Simulation summary

| formula | space group | method | remark | result |
|---|---|---|---|---|
| ScCoSi | Pnma | DFT-r2SCAN | metallic, and in good metals electrons carry most of the heat | K/μ 1.42; P-wave velocity V<sub>P</sub> 6.99 km s⁻¹; transverse elastic wave velocity v<sub>t</sub> 4.21 km s⁻¹; Debye velocity 4.66 km s⁻¹; Debye characteristic temperature 569 K; theoretical minimum κ<sub>L</sub> 1.4 W/(m·K) |
| Rb<sub>2</sub>GaPuCl<sub>6</sub> | P2<sub>1</sub>/c | r2SCAN+U | - | rubidium electric field gradient (V<sub>zz</sub>) -1.46 ×10²¹ V/m²; rubidium electric field gradient (EFG) asymmetry parameter 0.38; Rb quadrupolar coupling constant C<sub>Q</sub> (absolute value) 4.71 MHz; highest zero-field quadrupole resonance frequency of the Rb nuclei 2.41 MHz; gallium electric field gradient (V<sub>zz</sub>) 0.63 ×10²¹ V/m²; gallium electric field gradient (EFG) asymmetry parameter 0.63 |
| K<sub>3</sub>Tl(SeO<sub>3</sub>)<sub>2</sub> | P-3 | r2SCAN+SOC | - | valence-band spin splitting 0.00 meV; spin-splitting coefficient α<sub>VB</sub> 0.00 eV Å; conduction-band spin splitting Δ<sub>c</sub> 0.00 meV; k-linear conduction-band spin-splitting coefficient 0.00 eV Å |
| Ba<sub>2</sub>Pd<sub>6</sub>AuGe | C2/m | DFT-r2SCAN | - | germanium 4s occupation number per atom 1.5; Ge 4s-band center vs. E<sub>F</sub> (occupied states) -9.17 eV; germanium 4p occupation number per atom 2.8; Ge 4p-band center vs. E<sub>F</sub> (occupied states) -3.44 eV |
| NaLiGe<sub>2</sub>Br<sub>6</sub> | C2/c | r2SCAN+rVV10 | - | germanium 4s occupation number per atom 1.9; occupied Ge 4s band center relative to the valence band maximum -5.80 eV; germanium 4p occupation number per atom 1.7; bromine 4p occupation number per atom 5.4; occupied Br 4p band center relative to the valence band maximum -2.03 eV |
| Li<sub>4</sub>VF<sub>7</sub> | F-43m | r2SCAN+U | - | cell volume per atom 11.8 Å^3/atom |
| defect wurtzite C<sub>2</sub>HN<sub>3</sub> | - | DFT-r2SCAN | - | mean Bader charge on carbon atoms 1.41 e; mean Bader charge on hydrogen atoms 0.48 e; mean Bader charge on nitrogen atoms -1.10 e |
| Ti<sub>2</sub>NiPt<sub>2</sub>CuZn<sub>2</sub> | P-4m2 | DFT-r2SCAN | - | E<sub>form</sub> -0.59 eV atom⁻¹ |